Simulation summary

## diamond cubic Si (Fd-3m), Ge on Si's site next to Zn on Si's site, charge -2
DFT-r2SCAN results
remark: such values missed their lab check; one k-point can split like atoms by about 0.3 eV; the frozen core may make Si's shifts 10 to 20% too large
initial-state Si 2p binding-energy shift from the perfect crystal (mean over 3 atoms 2.9 Å from the defect's centre): -1.27 eV
initial-state Si 2p binding-energy shift from the perfect crystal (mean over 3 atoms 3.0 Å from the defect's centre): -0.62 eV
initial-state Si 2p binding-energy shift from the perfect crystal (mean over 4 atoms 4.0 Å from the defect's centre, the lower in value of 2 sorts there): -0.64 eV
initial-state Si 2p binding-energy shift from the perfect crystal (mean over 3 atoms 4.0 Å from the defect's centre, the higher in value of 2 sorts there): -0.51 eV
initial-state Si 2p binding-energy shift from the perfect crystal (mean over 3 atoms 4.8 Å from the defect's centre): -0.63 eV